Calculated properties

crystal; symmetry; case; theory; remark; result
Be3SiB2; Pn-3m; -; PBE; -; E_form -0.01 eV atom⁻¹
Mn3VO6; R3; -; r²SCAN+U; -; E_form -2.15 eV atom⁻¹
orthorhombic K₂NaOsO₆ (potassium sodium osmium oxide); Fmm2; -; HSE06; -; magnetization M 0.00 Bohr magnetons per atom
KCo3TeO8; R-3m; no spin; r²SCAN+U; -; mean atomic volume 14.2 Å3/atom
tetragonal Bi₂AcO₄Cl; P4/mmm; -; r²SCAN+rVV10; -; "min. optical phonon freq. (Γ point) 50 cm^-1; highest zone-centre phonon wavenumber with the longitudinal-optical (LO) correction 516 cm^-1"
CsCuCl3; Pm-3m; -; r²SCAN+rVV10; -; "shear elastic modulus 24 GPa; elastic modulus 62 GPa"
monoclinic CuZn₄As₃ (copper zinc arsenide); Cm; -; r²SCAN+rVV10; -; E_form -0.11 eV atom⁻¹
KZrTi2O6; P21; -; r²SCAN+U; the magnetic order is undecided; magnetization M 0.00 Bohr magnetons per atom